compound	symmetry	case	method	remark	result
Ru2Ni	Cmcm	-	MACE-MPA-0 (machine-learned potential)	-	formation enthalpy 0.1 eV per atom
vanadium(II) selenide (VSe)	P6_3/mmc	(10-10)-plane biaxial strain: -1.2%	LDA	not the ground state	average DOS within approximately ±0.2 eV of the Fermi level 1.066 states/eV per atom; Fermi velocity averaged over the Fermi surface 2.271 10⁵ m/s; spin polarisation of the electronic states near the Fermi level 62.41 %; largest single-site spin moment (m_max) 2.680 μB
Co4Ta2Si3Ge	Amm2	-	PET-OMat-S (machine-learned potential)	without LO-TO splitting	highest phonon wavenumber at q = 0 (without LO–TO splitting) 524 cm^-1
CeFeSi	P4/nmm	(001)-plane biaxial strain: +0.75%	PBEsol	-	average DOS within approximately ±0.2 eV of the Fermi level 1.718 states/eV per atom; spin polarisation of the electronic states near the Fermi level 32.06 %; largest single-site spin moment (m_max) 0.201 μB; energy relative to the unstrained structure 1.504 meV per atom; average in-plane normal stress (+ tensile, − compressive) 1.842 GPa
FePt3Ni2	P1	P1 order	PBEsol	-	average DOS within approximately ±0.4 eV of the Fermi level 1.062 states/eV per atom; spin polarisation of the electronic states near the Fermi level -37.27 %; largest single-site spin moment (m_max) 3.054 μB; energy difference ΔE with respect to the C2/m ordered configuration -10.06 meV per atom
MoCu2	I4/mmm	-	r2SCAN	-	average DOS within approximately ±0.2 eV of the Fermi level 0.619 states/eV per atom; Fermi velocity averaged over the Fermi surface 5.414 10⁵ m/s
YFe2	Fd-3m	-	PET-OMat-S (machine-learned potential)	-	mean atomic volume 16 Å³/atom
Mg3STe2	Imm2	-	r2SCAN	-	formation enthalpy -1.2 eV per atom
Au4SnGeSb2	Imma	Imma-ordered, unlike-pair fraction 62%	vdW-DF-C09	doubtful: it includes the strain energy of another functional's geometry	formation enthalpy 0.1 eV per atom
Li2CdSTe	P3m1	-	PBEsol	-	effective mass of electrons 0.16 m_0
Cs2LiMnH6	P-3m1	-	PBEsol	-	elastic stiffness coefficient c44 6.37 GPa; largest single-site spin moment (m_max) 2.052 μB; E_MAE (easy axis > 0) -0.060 meV per atom; uniaxial magnetocrystalline anisotropy constant Ku (positive for easy axis) -0.608 MJ/m³; isotropic Poisson ratio (VRH) 0.254; longitudinal sound speed in the polycrystalline material 3.010 km s⁻¹
CrV2MoN4	P-3m1	+2% biaxial strain in the (0001) plane	r2SCAN	-	mean atomic volume 9 Å³/atom
bismuth(III) oxybromide (BiOBr)	-	two-dimensional (2D) nanosheet, at the lattice parameters of BiOCl	PBEsol	-	calculated band-gap energy 2.5 eV
TiPtO4	Immm	-	r2SCAN	-	effective mass of electrons 0.63 m_0
Bi2Si3S9	P63/m	-	HSE06+D3	-	mean atomic volume 26 Å³/atom
SrMg5P4	P-3m1	-	SOGGA	-	formation enthalpy -0.7 eV per atom
U2Co3Si	P6_3/mmc	(0001)-plane biaxial strain: +3.6%	PBEsol+SOC	-	calculated band-gap energy 0.0 eV
Ge4SeTe3	Pmc2_1	biaxially strained by +3% in the (001) plane, cell otherwise fixed	rev-vdW-DF2	-	energy relative to the unstrained structure 14.58 meV per atom; average in-plane normal stress (+ tensile, − compressive) 2.683 GPa
CuBr3	R-3m	at the lattice parameters of AgBr3	r2SCAN	-	average nearest-neighbor distance ⟨dNN⟩ 2.712 Å; avg. NN distance at the Cu site (6 neighbors) 2.795 Å
Fe7InCN	P4_2/mmc	-	PBEsol	-	density 8.385 g/cm^3; average nearest-neighbor distance ⟨dNN⟩ 2.023 Å; a 5.303 Å; unit-cell parameter c 7.488 Å
MnCu14Al	P4/mmm	-	PBEsol	-	mean atomic volume 12 Å³/atom
CsOsBr6	R-3m	P = 1 GPa	PBEsol	-	largest single-site spin moment (m_max) 1.698 μB
HfZrMo4O16	C2/m	+2% uniaxial strain along [100]	r2SCAN	doubtful	direction-averaged hole mass mh (harmonic mean) 2.529 m_0
In2AuSb	Amm2	-	OFR2	-	average DOS within approximately ±0.2 eV of the Fermi level 0.361 states/eV per atom; Fermi velocity averaged over the Fermi surface 8.344 10⁵ m/s
Fe3PdNi12	P4/mmm	-	PET-OMat-S (machine-learned potential)	-	formation enthalpy -0.1 eV per atom
TaPt3Se8	C2/m	-1.6% uniaxial deformation along [001]	r2SCAN+D3(BJ)	-	average DOS within approximately ±0.4 eV of the Fermi level 0.255 states/eV per atom; energy relative to the unstrained structure 1.807 meV per atom; uniaxial tensile stress (negative in compression) -1.656 GPa
W5Se8	C2/m	-	PBEsol	-	calculated band-gap energy 0.0 eV
SnReS2Se2	Pm	P = 4 GPa	LDA	-	calculated band-gap energy 0.0 eV
Mn3PdNi4	I4/mmm	-	SevenNet-0 (machine-learned potential)	doubtful: it relaxed to a cell whose proportions differ from the given one's by over 8%	min. optical phonon freq. at Γ (imag. as negative) 94.10 cm^-1
Ga2AlSb3	F222	-	PBEsol	-	a 3.081 Å; lattice constant b 7.700 Å; unit-cell parameter c 23.14 Å; density 6.433 g/cm^3; average nearest-neighbor distance ⟨dNN⟩ 2.816 Å
Pb4HgS5	I4	-	rMGGAC	-	effective mass of electrons 0.25 m_0
Co2HfGe2	I4/mmm	-	PBEsol	-	average DOS within approximately ±0.2 eV of the Fermi level 0.601 states/eV per atom